Calculated properties

compound & space group & method & magnetic moment [Bohr magnetons per atom] \\
\hline
monoclinic ThB$_{4}$O$_{8}$ & C2/c & HSE06 & 0.00 \\